Within transition-state theory on optB88-vdW//r²SCAN+rVV10, the reaction O-H* + HfCpCl3 → O-HfCl3* + CpH (HfCpCl3 = trichloro(cyclopentadienyl)hafnium) at a full inhibitor layer of (dimethylamino)trimethylsilane (bound by SiMe3(NMe2) + H* → SiC3H9* + C2H7N; 2.5 per nm²) on a-HfO2 (6.7 OH/nm²) (surface cell area 1.19 nm², p = 10 Pa) (remark: not checked against measurements; one patch of a glass that a learned potential made; with estimated vibrations) is found to have a log10[k(250 °C)/s⁻¹] for the adsorbed precursor state reacting of -4.4.

Within transition-state theory on rev-vdW-DF2//r²SCAN+rVV10, the reaction N-H* + HfCp(NMe2)3 → N-Hf(NMe2)3* + CpH (HfCp(NMe2)3 = (cyclopentadienyl)tris(dimethylamido)hafnium) on low-cristobalite SiO2(101) carrying 4.9 surface-bound NH2 species per nm² (surface cell area 1.63 nm², p = 10 Pa) (remark: this method missed its lab check on sticking probabilities; a higher saddle may lie on the way; a lower path may exist; the slab has a lower form; the surface is metastable, as it has a lower form; with estimated vibrations) is found to have a log10[k(250 °C)/s⁻¹] for the adsorbed precursor state reacting of -4.1.